Compound & Symmetry & Method & Clamped-ion permittivity ε$_{∞}$ computed with the r2SCAN functional & measured \\
\hline
CsRbAg2H4 & I-4 & r²SCAN & 4.83 & - \\
RbSrYF$_{6}$ & P$\bar{6}$ & r²SCAN & 2.35 & - \\
Yb2LuNbO6 & R3 & r²SCAN & 12.40 & - \\
BeSiP2 & I-42d & r²SCAN & 8.68 & - \\
In$_{2}$SiSe$_{4}$ & I222 & r²SCAN & 7.14 & - \\
HfTiN2Cl2 & P21/m & r²SCAN & 5.83 & - \\
Mg$_{2}$ScTaO$_{6}$ & R3 & r²SCAN & 4.00 & - \\
Rb$_{3}$AuC$_{4}$ & R$\bar{3}$m & r²SCAN & 2.91 & - \\
ThGe2O6 & P-31m & r²SCAN & 3.92 & - \\
Y(OH)$_{2}$F & P2$_{1}$/m & r²SCAN & 2.89 & - \\
TlLaS2 & R-3m & r²SCAN & 6.37 & - \\
BiTeI & P3m1 & r²SCAN & 10.14 & electronic permittivity = 19 (in the basal plane) \\
wurtzite magnesium telluride & P6$_{3}$mc & r²SCAN & 4.95 & - \\
Ba$_{5}$In$_{4}$Te$_{4}$S$_{7}$ & Imm2 & r²SCAN & 5.90 & - \\
Cs$_{3}$TaS$_{4}$ & I$\bar{4}$3m & r²SCAN & 3.42 & - \\
Rb2CuInCl6 & Fm-3m & r²SCAN & 5.10 & - \\
K2PdBr4 & P4/mmm & r²SCAN & 3.07 & - \\
Sr$_{2}$Lu$_{6}$O$_{11}$ & C2/m & r²SCAN & 3.88 & - \\
BaH2 & P42/mnm & r²SCAN & 3.06 & - \\
Cs$_{2}$GeXeF$_{6}$ & I4/mmm & r²SCAN & 2.22 & - \\
BaSrTiO$_{4}$ & C2/m & r²SCAN & 3.57 & - \\
K$_{2}$C$_{2}$ (potassium carbide) & I4$_{1}$/acd & r²SCAN & 2.36 & - \\
PbGaTaO$_{6}$ & P312 & r²SCAN & 5.67 & - \\
Li$_{2}$Po (lithium polonide) & Fm$\bar{3}$m & r²SCAN & 5.29 & - \\